crystal  case  method  remark  result
F_i defect in amorphous In-Ga-Zn oxide, cation ratio In:Ga:Zn = 4:1:1  at a site where it rests at charge -1 as a fluoride ion, with F bonded to In at 2.16 Å, In at 2.26 Å, In at 2.38 Å, Fermi level at the conduction band minimum, against ½F2  HISS  a learned potential made the glass; not checked against measurements; one site in one model  formation energy (charge -1) -3.38 eV
InGaZnO4 (amorphous, low density, 5.53 g/cm³)  Ga atom (neighbours O at 1.80, 1.85 and 1.96 Å; H at 1.56 Å; nearest metal Zn at 2.81 Å; 1.56 Å from the defect) at interstitial H (charge -1; as H on metal; nearest metals Ga at 1.6 Å, In at 2.5 Å, In at 2.5 Å, Zn at 2.6 Å and Ga at 2.6 Å)  HSE06 on r²SCAN geometries  such values missed their lab check; a learned potential made the glass; usually not the lowest form at this charge  quadrupole coupling C_Q of ⁷¹Ga 25.5 MHz; field-gradient asymmetry η 0.48
hydroxylated α-Al2O3(0001) surface with 15.3 bridging OH groups per nm²  Al atom (bonded to O and 2 C, and to O of the surface) of intact adsorbed AlMe2(OiPr), coverage 0.73 per nm²  r²SCAN ΔSCF on r²SCAN+rVV10 geometries  its lab check passed, but had no case like this  core-level Al 2p3/2 binding-energy shift (relative to the substrate's own line) -0.30 eV; initial-state part of the Al 2p3/2 shift (relative to the substrate's own line) -0.52 eV; final-state (screening) part of the Al 2p3/2 shift (relative to the substrate's own line) 0.22 eV
hydrogen-passivated (2×1) reconstruction of the silicon (001) surface, outside the reaction site  reaction SiH2Cl* + H* → SiH2* + HCl(g) (elimination from an adsorbed fragment; the group's Cl leaves with the other site's H, and its Si atom bonds to that site) at the two atoms of one dimer (Si-SiH2Cl and Si-H), 2.36 nm² cell  r²SCAN+rVV10  -  length of the new Si-Si bond in the product 2.32 Å
clean CoSi2(111) surface with Si–Co–Si trilayer termination  C atom (bonded to 3 H and C) of intact adsorbed Pt(MeCp)Me3, coverage 0.91 per nm²  r²SCAN+rVV10  -  shortest bond length C-H 1.09 Å; longest bond length C-H 1.10 Å; bond length C-C 1.49 Å; height above the adsorbate-free surface's top heavy atom 3.5 Å
fluorinated β-Ga2O3 (010) surface with an F coverage of 11.6 nm⁻²  reaction Ga* + 3 F* + NH3(g) → Ga vacancy + GaF3(NH3)(g) at a top Ga atom (originally bonded to 3 F and 2 O), 1.37 nm² cell  rev-vdW-DF2//r²SCAN+rVV10  not checked against measurements; the surface is metastable, as it has a lower form  overall reaction energy per atom removed 2.44 eV
RP-type layered perovskite Ba3Zr2O7  stress-free  r²SCAN+rVV10  not checked against measurements  energy relative to 2 perovskite BaZrO3 + 1 rock-salt BaO -173.9 meV per formula unit
clean W(110) surface  reaction MoCl5 → MoCl4* + Cl* at a full inhibitor layer of 1-hexyne (bound by BuCCH → C6H9* + ½ H2; 5.4 per nm²), 1.48 nm² cell, gas at 10 Pa  transition-state theory on rev-vdW-DF2//r²SCAN+rVV10  not checked against measurements; an unconfirmed saddle; the adsorbed precursor is ionized, so this holds only at about one per cell; the product can fall back, so it assumes a further step that takes 1 s; the top may be a constrained point on the way into the layer; with estimated vibrations  log10 of the net rate per site in s⁻¹, ignoring competing reactions (250 °C) -17.0; log10 of the net rate per site in s⁻¹, ignoring competing reactions (400 °C) -16.3; log10 of the net rate per site in s⁻¹, ignoring competing reactions (550 °C) -15.8